r2SCAN ΔSCF on r2SCAN+rVV10 geometries run on a-HfO2 functionalized with OH at 6.7 groups/nm², Hf atom (bonded to 4 Br, and to 2 O of the surface) of intact adsorbed HfBr4, coverage 0.84 per nm² (remark: its lab check passed, but had no case like this; one small patch, and a learned potential made the glass; its calibration, in a metal, may not carry over; less sure for a transition metal in a compound) finished: binding energy Eb of the hafnium 4f7/2 level with respect to the vacuum level of the surface without adsorbates (calibrated to one measured line) = 21.62 eV
optB88-vdW//rev-vdW-DF2 run on dissociation of adsorbed HBr into Br* and H* on Mo(110) at a Br precoverage of 3.6 nm⁻², 1.12 nm² cell (remark: the same calculation in rev-vdW-DF2 missed its lab check on clean surfaces' barriers; the saddle is mainly another motion than the bond's breaking) finished: forward activation barrier from the adsorbed reactant = 0.02 eV, reverse reaction barrier with respect to separately adsorbed products = 2.34 eV